First-principles data

Task: estimate the HSE06 at r2SCAN's lattice result for Hf on In's site next to N on O's site in bixbyite In2O3 (space group Ia-3) (charge 0, C1 symmetry).
Answer: bond length r(N–Hf) in the defect centre 2.071 angstrom